Calculations on Cs2PbSe4Zn2 (space group C2/m, monoclinic) with HSE06 yield a theoretical electronic band gap of 2.06 eV. With HSE06, we obtain for Li2TiV2O6 (space group P-1) a theoretical electronic band gap of 2.51 eV. With HSE06, we obtain for CuF5Na2 (space group Imm2, orthorhombic) a theoretical electronic band gap of 3.53 eV. Calculations on Ca3RuBr3 (space group P21/m) with HSE06 yield a theoretical electronic band gap of 0.00 eV. With r2SCAN, we obtain for AlHf4Zn (space group C2/m, monoclinic) a theoretical electronic band gap of 0.00 eV. Calculations on MoFe3 (space group P4/mmm) with HSE06 yield a theoretical electronic band gap of 0.00 eV. With r2SCAN+rVV10, we obtain for C16H10O4 (space group P21/c, monoclinic) a theoretical electronic band gap of 1.97 eV. With HSE06, we obtain for Bi2CaO4 (space group R-3m, rhombohedral) a theoretical electronic band gap of 3.21 eV.